Computed values

* AgGaI4 (space group No. 82): r2SCAN, of the electrons alone, at long wavelengths birefringence 0.053, refractive index 2.080
* Cd2Cl5Li (space group No. 156): r2SCAN, of the electrons alone, at long wavelengths birefringence 0.120, refractive index 1.751
* CaO6V2 (space group No. 12): r2SCAN, of the electrons alone birefringence 0.241, refractive index 1.983
* AsCuLi2 (space group No. 216): r2SCAN, of the electrons alone, at long wavelengths birefringence 0.000, refractive index 3.614
* AuLuO2 (space group No. 166): HSE06, of the electrons alone, at long wavelengths birefringence 0.143, refractive index 2.219
* CsCuO (space group No. 63): r2SCAN, of the electrons alone, at long wavelengths birefringence 0.575, refractive index 1.987
* BiBrTe (space group No. 62): r2SCAN, of the electrons alone, at long wavelengths birefringence 0.772, refractive index 3.291
* C2Na2Pt (space group No. 164): r2SCAN, of the electrons alone, at long wavelengths birefringence 2.351, refractive index 3.074